DFT results

According to r2SCAN meta-GGA, YCu2Ge2 (space group I4/mmm) has a ρ<sub>calc</sub> of 7.193 g/cm3, a ⟨d<sub>NN</sub>⟩ of 2.557 angstrom, a lattice parameter along the a axis of 4.033 angstrom, a cell parameter along the c axis of 10.25 angstrom and an average distance from the Cu site to its 4 nearest neighbors of 2.420 angstrom. Experiment gives YCu2Ge2 (I4/mmm) a = 4.035, c = 10.303 Å (CeAl2Ga2 type).
At the revTPSS level, tetragonal MgY<sub>2</sub> (space group No. 123) shows an electronic DOS in a window of about ±0.2 eV centered on the Fermi energy of 1.378 states/eV per atom.
At the HSE06 hybrid DFT level, ZrMo2AlN4 (space group P3m1) shows a calculated E<sub>g</sub> of 0.0 eV.
According to HSE06 hybrid DFT, cubic TaNiSi (space group No. 216) ((001) in-plane biaxial strain of -1%) has a lowest zone-center optical phonon frequency (negative if imaginary) of 237.7 cm^-1.
At the DFT (PBEsol) level, orthorhombic Ba<sub>2</sub>MgInZn<sub>2</sub>Ga<sub>4</sub> (space group No. 21) ((001) in-plane biaxial strain of -0.5%) shows a strain energy E<sub>s</sub> of 0.378 meV/atom and a half-trace of the in-plane stress tensor (compression negative) of -0.516 GPa.
At the r²SCAN+D3(BJ) level, rhombohedral Hf<sub>2</sub>V<sub>2</sub>W<sub>3</sub> (space group No. 166) (constrained to the Ti<sub>2</sub>V<sub>2</sub>W<sub>3</sub> lattice) shows an electronic DOS in a window of about ±0.2 eV centered on the Fermi energy of 1.038 states/eV per atom.
According to GW (G₀W₀@HSE06), antimonselite (Sb<sub>2</sub>Se<sub>3</sub>) ((010) in-plane biaxial strain of -2%) has a calculated E<sub>g</sub> of 1.4 eV. In experiments on unstrained Sb2Se3 (Pnma), the band gap is 1.2 eV (300 K).
At the LAK level, tetragonal Mn<sub>3</sub>MoRu<sub>2</sub> (space group No. 123) (remark: doubtful) shows an electronic DOS in a window of about ±0.2 eV centered on the Fermi energy of 0.651 states/eV per atom, a spin polarization around the Fermi energy of 59.13 % and a maximum local spin moment of 3.497 μ_B.